titanium monosilicide (TiSi) in Pnma, 0.2 atomic percent excess silicon; r2SCAN + transition-state theory with r2SCAN vibrations (remark: this method missed its lab check on diffusion in compounds; leaves out a mechanism that could be faster; a lower path may exist); Arrhenius activation energy of the b-axis net-transport diffusion coefficient (not the tracer one) of Ti at 300 °C: 2.67 eV; log₁₀ of the b-axis Ti diffusivity for net mass transport (not the tracer diffusivity) in cm²/s at 100 °C: -41.1; log₁₀ of the b-axis Ti diffusivity for net mass transport (not the tracer diffusivity) in cm²/s at 300 °C: -28.5; log₁₀ of the b-axis Ti diffusivity for net mass transport (not the tracer diffusivity) in cm²/s at 400 °C: -25.0; Arrhenius prefactor for net Ti transport diffusivity (not tracer diffusivity) along b: 1e-05 cm²/s; Va of D_Ti parallel to the b-axis (net-transport diffusivity, not tracer): 1.14 atomic volumes
pentatitanium trisilicide (Ti5Si3) in P6_3/mcm, stoichiometric composition; r2SCAN + transition-state theory with r2SCAN vibrations (remark: this method missed its lab check on diffusion in compounds; uses lower magnetic states in which it wasn't relaxed; a lower path may exist); Arrhenius activation energy of the c-axis mass-transport diffusion coefficient of Ti (not the tracer coefficient) at 300 °C: 3.34 eV; log₁₀ of the c-axis Ti diffusivity for net mass transport (not the tracer diffusivity) in cm²/s at 100 °C: -45.4; log₁₀ of the c-axis Ti diffusivity for net mass transport (not the tracer diffusivity) in cm²/s at 300 °C: -29.7; log₁₀ of the c-axis Ti diffusivity for net mass transport (not the tracer diffusivity) in cm²/s at 400 °C: -25.4; D0 of Ti for net transport (not tracer), ∥ c: 0.5 cm²/s; activation volume of the non-tracer, net-transport diffusivity of Ti in the [001] direction: -0.09 atomic volumes
Al2Ti in Cmmm, 0.2 at.% off stoichiometry on the Ti-rich side, lattice constants a < b; PBEsol + transition-state theory with r2SCAN vibrations (remark: the same calculation in r2SCAN missed its lab check on diffusion in compounds; a lower path may exist); Arrhenius activation energy of the c-axis mass-transport diffusion coefficient of Ti (not the tracer coefficient) at 300 °C: 2.56 eV; log₁₀ of the c-axis Ti diffusivity for net mass transport (not the tracer diffusivity) in cm²/s at 100 °C: -38.8; log₁₀ of the c-axis Ti diffusivity for net mass transport (not the tracer diffusivity) in cm²/s at 300 °C: -26.7; log₁₀ of the c-axis Ti diffusivity for net mass transport (not the tracer diffusivity) in cm²/s at 400 °C: -23.4
titanium disilicide (TiSi2) in Fddd, 0.2 at.% excess Si, axis setting a < b < c; r2SCAN + transition-state theory with r2SCAN vibrations (remark: this method missed its lab check on diffusion in compounds; leaves out a mechanism that could be faster; a lower path may exist); Arrhenius activation energy of the c-axis mass-transport diffusion coefficient of Ti (not the tracer coefficient) at 300 °C: 4.30 eV; log₁₀ of the c-axis Ti diffusivity for net mass transport (not the tracer diffusivity) in cm²/s at 100 °C: -60.0; log₁₀ of the c-axis Ti diffusivity for net mass transport (not the tracer diffusivity) in cm²/s at 300 °C: -39.8; log₁₀ of the c-axis Ti diffusivity for net mass transport (not the tracer diffusivity) in cm²/s at 400 °C: -34.2; D0 of Ti for net transport (not tracer), ∥ c: 0.01 cm²/s; activation volume of the non-tracer, net-transport diffusivity of Ti in the [001] direction: 1.31 atomic volumes